We ran GGA-PBEsol on the (010) surface plane of BaPd2SbBi (Pmm2, orthorhombic) (17.1 Å film) and found that its work function Φ is 3.54 eV.
When the (010) surface of Ta2WMo2 (Fmmm) (9.1 Å film) is calculated with r²SCAN, the work function Φ is 4.78 eV.
When the (10-10) surface of hcp Ag (P63/mmc) (7.5 Å film) is calculated with revPBE, the work function Φ is 4.13 eV. In the lab, Ag (Fm-3m) shows a work function of 4.74 eV.
When the (001) surface plane of NbPSe (Immm, orthorhombic) (6.2 Å film) is calculated with LDA, the work function Φ is 5.14 eV.
When the (001) surface of Ta2TiGe2Si4 (C222) (6.7 Å film) is calculated with GGA-PBE, the work function Φ is 4.24 eV.
When the (11-20) surface of Ag5In3 (P-3m1) (6.2 Å film) is calculated with GGA-PBE, the work function Φ is 4.04 eV.
When the (11-20) surface plane of Al2CaSi2 (P-3m1, trigonal) (6.2 Å film) is calculated with LDA, the work function Φ is 4.10 eV.
We ran GGA-PBE on the (11-20) surface of CaMgGe2Si2 (R3m) (5.8 Å film) and found that its work function Φ is 3.80 eV.
We ran GGA-PBEsol on the (101) surface plane of Mn2CsP2 (I4/mmm, tetragonal) (7.3 Å film) and found that its work function Φ is 3.82 eV.
We ran GGA-PBE on the (110) surface plane of B2 MoW (Pm-3m, cubic) (13.3 Å film) and found that its work function Φ is 4.67 eV.
When the (010) surface of Ni3In2Sb2 (Cm) (10.2 Å film) is calculated with GGA-PBE, the work function Φ is 4.42 eV.
When the (110) surface plane of ZnCo2Ge (Fm-3m, cubic) (8.0 Å film) is calculated with LDA, the work function Φ is 5.05 eV.